The tungsten recoil atom in WS$_2$ (tungsten disulfide) (2H, PKA with 6 S neighbours, 150 atoms, T = 0 K, r2SCAN+rVV10 lattice, direction [-0.32 1 -0.68 -0.47], 16° from the closest bond vector, passing 0.7 Å from the S atom 2.3 Å ahead) was studied in r2SCAN molecular dynamics (remark: not checked against measurements; from the kinematics of one head-on collision with a free atom), where its minimum incident Xe ion energy to transfer the threshold displacement energy (any surviving defect) equals 18.5 eV and its knock-on threshold E$_{th}$ (incident electron energy, any stable defect) equals 832 keV. Within r2SCAN molecular dynamics, a recoiling C atom in SiC (space group F-43m) (bonded to 4 Si, 184-atom cell at 0 K, kicked along [-0.2 -1 -0.57], 29° from pointing at a bonded neighbour, on a line that passes 0.9 Å from the Si atom 1.6 Å ahead) (remark: not checked against measurements; the damage lies in a narrow window, as a stronger kick left none; from the kinematics of one head-on collision with a free atom) is found to have a minimum incident Xe ion energy to transfer the threshold displacement energy (any surviving defect) of 111 eV and a knock-on threshold E$_{th}$ (incident electron energy, any stable defect) of 162 keV. Within r2SCAN molecular dynamics, the arsenic recoil atom in ordered In$_{0.5}$Ga$_{0.5}$As (zinc blende, CuAu-type order, NN shell 2 Ga + 2 In, N = 144 atoms, 0 K, recoil direction d = [1, -0.03, 0.14] at 47° to the nearest bond, impact parameter 1.8 Å w.r.t. the Ga atom 4.5 Å ahead) (remark: not checked against measurements; from the kinematics of one head-on collision with a free atom) is found to have a minimum incident Xe ion energy to transfer the threshold displacement energy (any surviving defect) of 12.3 eV and a knock-on threshold E$_{th}$ (incident electron energy, any stable defect) of 301 keV. Within r2SCAN molecular dynamics, the antimony recoil atom in AlSb (aluminum antimonide) (space group F$\bar{4}$3m) (PKA coordinated by 4 Al, 144-atom supercell, 0 K, recoil direction [-0.2 -1 -0.57], 29° from the direction to a bonded neighbor, impact parameter 1.3 Å with the Al atom 2.3 Å ahead) (remark: not checked against measurements; from the kinematics of one head-on collision with a free atom) is found to have a minimum incident Xe ion energy to transfer the threshold displacement energy (any surviving defect) of 16.4 eV and a knock-on threshold E$_{th}$ (incident electron energy, any stable defect) of 580 keV.